{"compound": "MgSc₃", "space_group": "P4/mmm, #123", "method": "r2SCAN", "ε′(633 nm)": -4.2, "ε2 at 633 nm": 15}
{"compound": "YSc5Ag4", "space_group": "P4/mmm", "method": "r2SCAN", "ε′(633 nm)": -3.2, "ε2 at 633 nm": 10}
{"compound": "EuBaPBr", "space_group": "R3m, #160", "method": "r2SCAN+rVV10", "ε′(633 nm)": 6.7, "ε2 at 633 nm": 2.5}
{"compound": "Ti₈MgS₁₆", "space_group": "P-3m1, #164", "method": "r2SCAN+rVV10", "ε′(633 nm)": 7.6, "ε2 at 633 nm": 12}
{"compound": "Ba2Pt3CuSi4", "space_group": "P-4m2", "method": "r2SCAN", "ε′(633 nm)": -8.2, "ε2 at 633 nm": 13}
{"compound": "Ag₅RhY₆", "space_group": "Cmmm, #65", "method": "r2SCAN", "ε′(633 nm)": -3.5, "ε2 at 633 nm": 7.2}
{"compound": "AlZnCu₂Pt₂Ti₂", "space_group": "P-4m2, #115", "method": "r2SCAN", "ε′(633 nm)": -0.20, "ε2 at 633 nm": 21}
{"compound": "NiTi₆P₂", "space_group": "P-62m, #189", "method": "r2SCAN", "ε′(633 nm)": -0.40, "ε2 at 633 nm": 24}
{"compound": "MoW₅Ta₆", "space_group": "Immm, #71", "method": "r2SCAN", "ε′(633 nm)": -3.2, "ε2 at 633 nm": 15}
{"compound": "Ga₄CoY₂Ge₂", "space_group": "I4/mmm, #139", "method": "r2SCAN", "ε′(633 nm)": 6.1, "ε2 at 633 nm": 20}
{"compound": "ZrPtZn", "space_group": "Pnma", "method": "r2SCAN", "ε′(633 nm)": -3.5, "ε2 at 633 nm": 19}
{"compound": "GaSc₄AsSe₂", "space_group": "P2/m, #10", "method": "r2SCAN", "ε′(633 nm)": 3.5, "ε2 at 633 nm": 12}